Computed values

When Al3Ca2Cu (space group P6_3/mmc, no. 194) is calculated with DFT-r2SCAN, the Re(ε) at 633 nm is 0.99 and the imaginary part of the dielectric constant at a wavelength of 633 nm is 16.
We ran r2SCAN+rVV10 on GeAs2Te4 (space group R-3m) and found that its K0 is 40 GPa.
When Ni6Zn5In (space group Immm) is calculated with DFT-r2SCAN, the ρλ along the worst axis is 14.9 ×10⁻¹⁶ Ω m².
We ran r2SCAN+rVV10 on C3H5LiO4 (space group P21/c) and found that its calculated smallest direct band-gap energy Eg,dir is 5.55 eV.
We ran r2SCAN+rVV10 on I6In5Rb (space group C2/m, no. 12) and found that its average QTAIM charge of Rb is 0.81 e, its average QTAIM charge of In is 0.63 e and its average QTAIM charge of I is -0.66 e.
We ran r2SCAN + spin-orbit coupling on Li2HfTeO6 (space group R3) and found that its valence-band spin splitting is 6 meV and its SOC-induced conduction-band spin splitting is 0.00 meV.
We ran DFT-r2SCAN on ScCu2Zn (space group P63/mmc) and found that its reflectivity at 450 nm is 43 %, its reflectivity at 550 nm is 43 %, its reflectivity at 633 nm is 47 % and its reflectivity at 650 nm is 47 %.
When FrGdS4 (space group P4/nbm, no. 125) is calculated with r2SCAN+rVV10, the volume is 26.2 Å^3/atom.
We ran DFT-r2SCAN on Hf6MnSi2 (space group P-62m) and found that its calculated band gap in the presence of spin-orbit coupling is 0.00 eV.
We ran DFT-r2SCAN on CNb6S2 (space group P2_1/c, no. 14) and found that its 4d-projected electron count per Nb site in the occupied bands is 4.3, its EF-referenced center of mass of the occupied Nb 4d partial DOS is -2.77 eV, its 2p-projected electron count per C site in the occupied bands is 3.2, its EF-referenced center of mass of the occupied C 2p partial DOS is -4.54 eV, its 3p-projected electron count per S site in the occupied bands is 4.1 and its EF-referenced center of mass of the occupied S 3p partial DOS is -6.88 eV.
We ran DFT-r2SCAN on Ca3Ga2Sn2 (space group Immm, no. 71) and found that its Ca 3d projected DOS at the Fermi level (states/eV per Ca atom) is 0.27, its Ga 4s projected DOS at the Fermi level (states/eV per Ga atom) is 0.050, its Ga 4p projected DOS at the Fermi level (states/eV per Ga atom) is 0.21, its Sn 5s projected DOS at the Fermi level (states/eV per Sn atom) is 0.002 and its Sn 5p projected DOS at the Fermi level (states/eV per Sn atom) is 0.16.
When Co2GeMn (space group P4/mmm, no. 123) is calculated with DFT-r2SCAN, the Im ε_inter at ħω = 0.5 eV is 30, the Im ε_inter at ħω = 0.75 eV is 30, the Im ε_inter at ħω = 1 eV is 26, the Im ε_inter at ħω = 1.25 eV is 21, the Im ε_inter at ħω = 1.5 eV is 19 and the Im ε_inter at ħω = 2 eV is 18.
We ran r2SCAN+U on B2BaNiO5 (space group P1, no. 1) and found that its first-order pressure coefficient of the electronic gap is 16.2 meV/GPa, its calculated band gap volume deformation potential is -0.82 eV, its calculated rate of change of the minimum vertical gap with the natural logarithm of volume is -0.78 eV, its d(log moment)/d(log volume) is 0.05 and its bulk modulus is 50.6 GPa.
We ran r2SCAN+rVV10 on C2H6O6Zn (space group P2_1/c, no. 14) and found that its K0 is 32 GPa.
When C11H8N2OPbS (space group P-1) is calculated with r2SCAN+rVV10, the calculated smallest direct band-gap energy Eg,dir is 2.46 eV and the calculated band gap in the presence of spin-orbit coupling is 2.40 eV.
When Ga2HfZn2Zr (space group P-3m1, no. 164) is calculated with DFT-r2SCAN, the unscreened plasma energy of the conduction electrons is 4.10 eV, the minimum principal-axis bare plasma energy ħω_p,min is 3.16 eV, the lowest plasmon frequency is 16.15 eV, the percentage of solar radiation absorbed by an opaque slab is 48 %, the visible transmittance T_vis at a film thickness of 10 nm is 26 % and the width of the hyperbolic region is 0.00 eV.
When IrMgRhTa (space group F-43m, no. 216) is calculated with DFT-r2SCAN, the D(EF) is 0.72 per eV per atom.
When As2CuLa2MnO2 (space group P-4m2, no. 115) is calculated with DFT-r2SCAN, the zz component of the La electric-field-gradient tensor in its principal axis system is 8.07 ×10²¹ V/m², the EFG asymmetry parameter η at the La site is 0.13, the magnitude of the La quadrupole coupling constant is 40.2 MHz, the highest La NQR frequency is 8.60 MHz, the zz component of the Mn electric-field-gradient tensor in its principal axis system is 1.87 ×10²¹ V/m² and the EFG asymmetry parameter η at the Mn site is 0.00.
We ran DFT-r2SCAN on Cu2Pt5Sn (space group Pbam, no. 55) and found that its ρλ along the worst axis is 14.3 ×10⁻¹⁶ Ω m².
When MgRh4Y3 (space group R-3m, no. 166) is calculated with DFT-r2SCAN, the CIELAB lightness is 75, the redness (a*) is 4, the CIELAB b* is 14 and the colour coordinate C* (CIELAB) is 15.
When full-Heusler MnRh2Ti is calculated with DFT-r2SCAN, the K0 is 198 GPa.
We ran DFT-r2SCAN on Ca3Ni4Sn2 (space group C2/m, no. 12) and found that its zz component of the Sn electric-field-gradient tensor in its principal axis system is 17.0 ×10²¹ V/m² and its EFG asymmetry parameter η at the Sn site is 0.24.
When K2Ag2Au (space group Immm) is calculated with DFT-r2SCAN, the nearest-neighbour Ag–Ag distance is 2.76 Å, the first-neighbor distance r(Ag–Au) is 2.83 Å and the first-neighbor distance r(K–Au) is 3.43 Å.
We ran r2SCAN+U on Mn3(AsO4)2 (manganese(II) arsenate) (space group P2_1/c, no. 14) and found that its mean Bader basin volume V_Bader of Mn is 11.6 Å3, its mean Bader basin volume V_Bader of As is 7.6 Å3 and its mean Bader basin volume V_Bader of O is 15.2 Å3.